DFT results

YZn2In (Pmma) by r²SCAN → enthalpy of formation -0.4 eV atom⁻¹
SrRhAl$_9$ (P6$_3$/mmc) by r²SCAN → enthalpy of formation -0.4 eV atom⁻¹
BaSc$_4$Zn$_5$ (P4/mmm) by r²SCAN → enthalpy of formation -0.3 eV atom⁻¹
Pb$_2$CoPaS$_5$ (Cmc2$_1$) by r²SCAN → enthalpy of formation -1.0 eV atom⁻¹
Ti$_3$Au$_4$ (I4/mmm) by r²SCAN → enthalpy of formation -0.5 eV atom⁻¹
PbCd2Ni2O6 (C2/m) by r²SCAN+U → enthalpy of formation -1.2 eV atom⁻¹
MgPd$_3$In$_3$ (R$\bar{3}$m) by r²SCAN → enthalpy of formation -0.6 eV atom⁻¹
Cs$_2$AgPbF$_6$ (Fm$\bar{3}$m) by r²SCAN → enthalpy of formation -2.4 eV atom⁻¹
Ba(SH)I (P6$_3$mc) by r²SCAN+rVV10 → enthalpy of formation -1.5 eV atom⁻¹
Y(NH$_3$)Br$_3$ (P$\bar{1}$) by r²SCAN+rVV10 → enthalpy of formation -1.3 eV atom⁻¹
Li3Pm2DyTe6 (C2/m) by r²SCAN+rVV10 → enthalpy of formation -1.5 eV atom⁻¹
Ni$_2$PdPtTe$_6$ (R3) by r²SCAN → enthalpy of formation -0.2 eV atom⁻¹
Ba$_8$Hf$_3$Sb$_4$O$_{24}$ (I4/mmm) by r²SCAN → enthalpy of formation -2.9 eV atom⁻¹
CaY$_2$Au$_4$Al (R$\bar{3}$m) by r²SCAN → enthalpy of formation -0.8 eV atom⁻¹
LiAgSn$_2$Cl$_6$ (R3) by r²SCAN+rVV10 → enthalpy of formation -1.3 eV atom⁻¹
KBBr3 (P21/c) by r²SCAN+rVV10 → enthalpy of formation -1.1 eV atom⁻¹